According to vdW-DF2, hexafluorobutadiene adsorbed on bare Co(0001) (coverage 1.19 × 10¹⁴ cm⁻², molecular state) has a shortest bond length between an C atom of the adsorbate and an Co atom of the surface of 1.98 angstrom. At the rev-vdW-DF2 level, CH₃N(C)CHCH₂N(CH₂)CH₂ on Al/Co-terminated CoAl(110) shows a closest C(ads)–Co(surf) contact of 1.78 angstrom, a closest C(ads)–Al(surf) contact of 2.40 angstrom, a closest N(ads)–Al(surf) contact of 1.96 angstrom, a longest carbon-nitrogen bond length in the adsorbate of 1.50 angstrom and a carbon–carbon bond length in the adsorbate of 1.53 angstrom. According to rev-vdW-DF2, adsorbed CO on Si-terminated CoSi₂(111) has a closest C(ads)–Co(surf) contact of 1.75 angstrom and a C–O bond length in the adsorbate of 1.16 angstrom. According to rev-vdW-DF2, CH3C(CH2)NCCHN adsorbed on Co/Si-terminated CoSi(100) has a closest C(ads)–Co(surf) contact of 1.98 angstrom, a closest N(ads)–Si(surf) contact of 1.77 angstrom, a closest N(ads)–Co(surf) contact of 2.04 angstrom, a d_max(C-C) within the adsorbate of 1.51 angstrom and a longest carbon-nitrogen bond length in the adsorbate of 1.43 angstrom.